Computed values

With r2SCAN, we obtain for Ba$_3$Sr$_5$Mg (Imm2) a density of states within about 0.2 eV of the Fermi level of 1.057 states/eV per atom.